First-principles data

At the ωB97M-V/SMD//B3LYP-D4 level, solution-phase oxidation of the Si-Si linkage of Si(OH)3-Si(SiH3)2GeH3 (a molecular cluster representing SiGe) by HO2⁻ in water (3 more waters included explicitly, 1 mol dm⁻³ etchant, oxidation proceeds stepwise) (remark: this method missed its lab check) shows a ΔE_elec of the reactant complex vs. separated reactants of -91.2 kJ/mol, an electronic energy of transition state 1 (silicon–oxygen bond formation) referenced to the infinitely separated reactants of -56.0 kJ/mol, an electronic energy change on forming the intermediate adduct from the isolated reactants of -82.3 kJ/mol, an electronic energy of the second transition state relative to the separated reactants (Si-O forms, Si-Si breaks, O-O breaks and 2 H transfers) of -48.8 kJ/mol and an electronic energy of the product complex relative to the isolated reactants of -599.3 kJ/mol.

According to ωB97M-V/SMD//B3LYP-D4, the aqueous cleavage of the Si-Ge bond of SiF3-Ge(SiH3)3 (a cluster model of SiGe) by HF (3 further explicit waters, etchant at 1 mol/L, associative path) (remark: this method missed its lab check) has a ΔE_elec of the reactant complex vs. separated reactants of -25.4 kJ/mol, an electronic energy of TS1 (Si–F bond formation and H transfer) relative to the separated reactants of -24.7 kJ/mol, an electronic energy of the first intermediate (adduct) relative to the separated reactants of -60.7 kJ/mol, a relative electronic energy of TS2 (Si-Ge scission, separated reactants as zero) of 9.2 kJ/mol, a ΔE_elec of INT2 (bond broken, new group on the center) vs. separated reactants of -3.7 kJ/mol and an electronic energy of transition state 3, in which Si-O forms and one H is transferred, measured from the separated reactants of 2.8 kJ/mol.

According to ωB97M-V/SMD//B3LYP-D4, OH⁻-induced splitting of Si(OSiH3)F2-OSiH3 (SiO2 model cluster) at its Si–O bond under aqueous conditions (6 additional explicit water molecules, 1 M etchant, associative mechanism) (remark: this method missed its lab check) has a ΔE_elec of the reactant complex vs. separated reactants of -32.3 kJ/mol, an electronic energy of TS1 (Si–O bond formation and H transfer) relative to the separated reactants of -27.5 kJ/mol, an electronic energy of the first intermediate (adduct) relative to the separated reactants of -132.0 kJ/mol, a TS2 electronic energy referenced to the free reactants (Si-O bond-forming step) of -95.4 kJ/mol, an electronic energy of the adduct intermediate IM2 with respect to the separated reactants of -101.4 kJ/mol and a ΔE_elec of the third TS (2 H transfers) relative to the isolated reactants of -65.3 kJ/mol.

At the ωB97M-V/SMD//B3LYP-D4 level, HF-mediated Si–N bond cleavage in the Si(OH)3-NHSiH3 cluster model of SiN_x in water (6 additional explicit water molecules, 1 M etchant, associative mechanism) (remark: this method missed its lab check) shows a ΔE_elec of the reactant complex vs. separated reactants of -52.0 kJ/mol, an electronic energy of transition state 1 (silicon–fluorine bond formation) referenced to the infinitely separated reactants of -35.5 kJ/mol, an electronic energy change on forming the intermediate adduct from the isolated reactants of -95.1 kJ/mol, a relative electronic energy of TS2 (Si-N scission, separated reactants as zero) of -72.8 kJ/mol and an electronic energy of the product complex relative to the isolated reactants of -110.0 kJ/mol.

At the ωB97M-V/SMD//B3LYP-D4 level, hydrolysis of the Si–Ge bond in the SiGe cluster model SiF3-Ge(GeH3)3 by H2O in aqueous solution (+3 explicit H2O, pure H2O, associative) (remark: this method missed its lab check) shows a ΔE_elec of the reactant complex vs. separated reactants of -27.9 kJ/mol, an electronic energy of TS1 (Si–O bond formation and H transfer) relative to the separated reactants of 12.7 kJ/mol, an electronic energy of the first intermediate (adduct) relative to the separated reactants of -43.4 kJ/mol, a relative electronic energy of TS2 (Si-Ge scission, separated reactants as zero) of 24.1 kJ/mol, a ΔE_elec of INT2 (bond broken, new group on the center) vs. separated reactants of 5.2 kJ/mol and an electronic energy of the third transition state (hydrogen transfer) with respect to the separated reactants of 8.4 kJ/mol.

According to ωB97M-V/SMD//B3LYP-D4, the B(OH)2-OSi(OH)3 + HF reaction in water (B–O cleavage, borosilicate glass cluster model) (2 additional explicit water molecules, 1 M etchant, associative mechanism) (remark: this method missed its lab check) has a ΔE_elec of the reactant complex vs. separated reactants of -39.3 kJ/mol, an electronic energy of TS1 (B–F bond formation and H transfer) relative to the separated reactants of -7.4 kJ/mol, an electronic energy of the first intermediate (adduct) relative to the separated reactants of -38.6 kJ/mol, an electronic energy of TS2 (H transfer) relative to the separated reactants of -19.7 kJ/mol, an electronic energy of the adduct intermediate IM2 with respect to the separated reactants of -25.2 kJ/mol and an electronic energy of the third transition state (B–O bond breaking) with respect to the separated reactants of -24.2 kJ/mol.

According to ωB97M-V/SMD//B3LYP-D4, the aqueous hydrolysis of the Si–N bond in the silicon nitride cluster model Si(NH2)3–N(SiH3)2, assisted by acetic acid (3 additional explicit water molecules, 1 M etchant, associative mechanism) (remark: this method missed its lab check) has a ΔE_elec of the reactant complex vs. separated reactants of -56.9 kJ/mol, an electronic energy of the first intermediate (adduct) relative to the separated reactants of -71.9 kJ/mol, an electronic energy of TS2 (H transfer) relative to the separated reactants of -69.9 kJ/mol, an electronic energy of the adduct intermediate IM2 with respect to the separated reactants of -70.6 kJ/mol, an electronic energy of the third transition state (hydrogen transfer) with respect to the separated reactants of -54.3 kJ/mol and an electronic energy ΔE of the third reaction intermediate (adduct) measured from the separated reactants of -70.5 kJ/mol.

At the ωB97M-V/SMD//B3LYP-D4 level, HF2⁻-induced splitting of SiH(GeH3)2-OH (SiGe model cluster) at its Si–O bond under aqueous conditions (3 additional explicit water molecules, 1 M etchant, associative mechanism) (remark: this method missed its lab check) shows a ΔE_elec of the reactant complex vs. separated reactants of -40.3 kJ/mol, an electronic energy of transition state 1 (silicon–fluorine bond formation) referenced to the infinitely separated reactants of -15.6 kJ/mol, an electronic energy change on forming the intermediate adduct from the isolated reactants of -28.1 kJ/mol, a second-transition-state electronic energy ΔE measured from the isolated reactants (Si–O bond scission accompanied by 2 H transfers) of -8.4 kJ/mol and an electronic energy of the product complex relative to the isolated reactants of -72.9 kJ/mol.

At the ωB97M-V/SMD//B3LYP-D4 level, the aqueous cleavage of the Si-Si bond of SiH-Si at a corner of a ten-atom cage cut from silicon and capped with H, as on a (111) face (a cluster model of silicon) by F⁻ with NH4⁺ (microsolvated by 3 additional H2O, c(preassociated etchant) = 1 mol/L, direct path without an adduct) (remark: this method missed its lab check) shows a ΔE_elec of the reactant complex vs. separated reactants of -28.7 kJ/mol, a ΔE_elec(separated reactants → IM, bond cleaved, new group on the centre) of 33.3 kJ/mol, a TS2 electronic energy relative to separated reactants (Si-O bond forming, H transfer) of 59.4 kJ/mol and an electronic energy of the product complex relative to the isolated reactants of -56.4 kJ/mol.

At the ωB97M-V/SMD//B3LYP-D4 level, Si-C bond cleavage of the Si(OH)3-CH2F cluster by the OH⁻ anion in aqueous solution (pristine or plasma-exposed low-k film model) (3 additional explicit water molecules, 1 M etchant, associative mechanism) (remark: this method missed its lab check) shows a ΔE_elec of the reactant complex vs. separated reactants of -86.1 kJ/mol, an electronic energy of transition state 1 (silicon–oxygen bond formation) referenced to the infinitely separated reactants of -40.8 kJ/mol, an electronic energy change on forming the intermediate adduct from the isolated reactants of -77.6 kJ/mol, an E_elec(TS2, Si–C breaking and H transfer) − E_elec(separated reactants) of 9.2 kJ/mol and an electronic energy of the product complex relative to the isolated reactants of -187.9 kJ/mol.

At the ωB97M-V/SMD//B3LYP-D4 level, scission of the hafnium–oxygen bond of Hf(OH)3-OAl(OH)2(H2O), a cluster model of doped or mixed HfO2, by H3PO4 in water (3 additional explicit waters, etchant concentration 1 mol/L, via initial coordination of the entering group to the metal) (remark: this method missed its lab check; includes the metal's uptake of water; the metal may hold too few waters; forms with a further bridge, which can be much lower, were left out) shows a ΔE_elec of the reactant complex vs. separated reactants of -163.5 kJ/mol, an electronic energy of transition state 1 (hafnium–oxygen bond formation) referenced to the infinitely separated reactants of -158.7 kJ/mol, an E_el(intermediate) − E_el(separated reactants) with the bond intact and a new non-H2O ligand on the metal of -205.6 kJ/mol, a relative electronic energy of TS2 (Hf-O scission, separated reactants as zero) of -164.1 kJ/mol and an electronic energy of the product complex relative to the isolated reactants of -192.8 kJ/mol.

According to ωB97M-V/SMD//B3LYP-D4, hydrolysis of the Ge–Si bond in the SiGe cluster model Ge(SiH3)(OH)2-SiH3 by H2O in aqueous solution (1 M etchant, no further explicit water, direct path not via an adduct) (remark: this method missed its lab check) has a ΔE_elec of the reactant complex vs. separated reactants of -15.8 kJ/mol, a TS ΔE_el vs. isolated reactants (Ge-O forming, Ge-Si breaking, H transfer) of 150.9 kJ/mol and an electronic energy of the product complex relative to the isolated reactants of -37.4 kJ/mol.

According to ωB97M-V/SMD//B3LYP-D4, the aqueous cleavage of the Si-N bond of Si(NH2)2(OH)-N(SiH3)2 (a cluster model of silicon nitride) by F⁻ with NH4⁺ (3 further explicit waters, etchant at 1 mol/L, its parts already together, associative path) (remark: this method missed its lab check) has a ΔE_elec of the reactant complex vs. separated reactants of -51.1 kJ/mol, an electronic energy of transition state 1 (silicon–fluorine bond formation) referenced to the infinitely separated reactants of -23.6 kJ/mol, an electronic energy of the first intermediate (adduct) relative to the separated reactants of -73.0 kJ/mol, an electronic energy of TS2 (H transfer) relative to the separated reactants of -17.6 kJ/mol, an electronic energy of the adduct intermediate IM2 with respect to the separated reactants of -37.6 kJ/mol and an electronic energy of transition state 3, in which Si-O forms and one H is transferred, measured from the separated reactants of -24.4 kJ/mol.

At the ωB97M-V/SMD//B3LYP-D4 level, the aqueous cleavage of the Ge-H bond of Ge(GeH3)3-H (a cluster model of germanium) by OH⁻ with N(CH3)4⁺ (3 further explicit waters, etchant at 1 mol/L, its parts already together, direct path with no adduct) (remark: this method missed its lab check) shows a ΔE_elec of the reactant complex vs. separated reactants of -35.1 kJ/mol, a ΔE_elec(separated reactants → IM, bond cleaved, new group on the centre) of 52.2 kJ/mol, an electronic energy of TS2 (H transfer) relative to the separated reactants of 61.9 kJ/mol and an electronic energy of the product complex relative to the isolated reactants of -18.7 kJ/mol.

According to ωB97M-V/SMD//B3LYP-D4, the aqueous cleavage of the Si-O bond of Si(OSiH3)(CH3)2-OSiH3 (a cluster model of a low-k organosilicate) by F⁻ with NH4⁺ (3 further explicit waters, etchant at 1 mol/L, its parts already together, associative path) (remark: this method missed its lab check) has a ΔE_elec of the reactant complex vs. separated reactants of -31.1 kJ/mol, an electronic energy of transition state 1 (silicon–fluorine bond formation) referenced to the infinitely separated reactants of -7.7 kJ/mol, an electronic energy change on forming the intermediate adduct from the isolated reactants of -17.5 kJ/mol, a relative electronic energy of TS2 (Si-O scission, separated reactants as zero) of 10.0 kJ/mol and an electronic energy of the product complex relative to the isolated reactants of -8.5 kJ/mol.

At the ωB97M-V/SMD//B3LYP-D4 level, aqueous-phase scission of the tantalum–oxygen bond in TaO(OH)2-OTaO(OH)2 (a molecular model for Ta2O5) by HF (+1 explicit H₂O, etchant 1 mol/L, metal coordinates the incoming group first) (remark: this method missed its lab check; includes the metal's uptake of water; the metal may hold too few waters; forms with a further bridge, which can be much lower, were left out) shows a ΔE_elec of the reactant complex vs. separated reactants of -56.2 kJ/mol, an electronic energy of TS1 (Ta–F bond formation and H transfer) relative to the separated reactants of -47.3 kJ/mol, an E_el(intermediate) − E_el(separated reactants) with the bond intact and a new non-H2O ligand on the metal of -130.5 kJ/mol, a relative electronic energy of TS2 (Ta-O scission, separated reactants as zero) of -66.0 kJ/mol and an electronic energy of the product complex relative to the isolated reactants of -76.7 kJ/mol.

According to ωB97M-V/SMD//B3LYP-D4, the Si-H bond of Si(SiH3)F2-H, a model cluster for silicon, oxidized by aqueous H2O2 in the presence of HCl (extra explicit H2O: 3, etchant: 1 M and preassociated, oxidation: multistep) (remark: this method missed its lab check) has a ΔE_elec of the reactant complex vs. separated reactants of -34.0 kJ/mol, an electronic energy of TS1 (Si–O bond formation and H transfer) relative to the separated reactants of -9.1 kJ/mol, an electronic energy change on forming the intermediate adduct from the isolated reactants of -9.8 kJ/mol, an electronic energy of the second transition state relative to the separated reactants (Si-O forms, H-O forms, Si-H breaks, O-O breaks and H transfer) of 51.9 kJ/mol and an electronic energy of the product complex relative to the isolated reactants of -505.6 kJ/mol.

According to ωB97M-V/SMD//B3LYP-D4, Ge–Si bond cleavage in GeH3-SiH3 (SiGe cluster model) by OH⁻ and N(CH3)4⁺ in aqueous solution (microsolvated by 3 additional H2O, c(preassociated etchant) = 1 mol/L, direct path without an adduct) (remark: this method missed its lab check) has a ΔE_elec of the reactant complex vs. separated reactants of -23.2 kJ/mol, an electronic energy of transition state 1 (Ge–Si → Ge–O exchange) vs. separated reactants of 50.7 kJ/mol, a ΔE_elec(separated reactants → IM, bond cleaved, new group on the centre) of 44.6 kJ/mol, an electronic energy of TS2 (H transfer) relative to the separated reactants of 66.4 kJ/mol and an electronic energy of the product complex relative to the isolated reactants of -25.6 kJ/mol.